DFT results

Crystal  Space group  System  Method  Remark  Result
orthorhombic GeSiC  Imm2, orthorhombic  uniaxial strain ε = -1.5% along [100]  GGA-PBEsol  -  lowest optical phonon at the zone centre (negative if imaginary) 118.1 cm⁻¹
HfZrNbTe6  P3m1  -  HSE  -  calculated band gap 0.0 eV
VWCo2Sb2  P-4m2  -  r²SCAN  -  lowest optical phonon at the zone centre (negative if imaginary) -179.0 cm⁻¹
orthorhombic SnPbGe<sub>2</sub>  Pmc2<sub>1</sub>, orthorhombic  -  MACE-MPA-0 (machine-learned potential)  without LO-TO splitting  top optical phonon 180 cm⁻¹
rhombohedral InGa<sub>3</sub>AlN<sub>5</sub>  R3m, rhombohedral  +1.6% (0001) biaxial strain, out-of-plane dimension fixed  r²SCAN  -  calculated smallest direct gap 1.114 eV
monoclinic AgMnO<sub>2</sub>  C2/m, monoclinic  (100)-plane biaxial strain: +2%  optB86b-vdW+SOC  not the ground state  density of states within about 0.2 eV of the Fermi level 0.147 states/eV per atom; largest spin moment on one atom 3.622 μB; largest orbital moment on one atom, in size 0.006 μB
rhombohedral Zr<sub>2</sub>FeZn<sub>3</sub>  R-3m, rhombohedral  -  WC  -  net moment 0.0 μB per atom
monoclinic VIr  P2<sub>1</sub>/m, monoclinic  in the unit cell of NbIr  GGA-PBEsol  -  density of states within about 0.2 eV of the Fermi level 1.061 states/eV per atom; mean Fermi velocity 2.856 10⁵ m/s; Drude plasma energy (mean over directions) 4.206 eV; resistivity times mean free path, ρλ (mean over directions) 9.698 10⁻¹⁶ Ω m²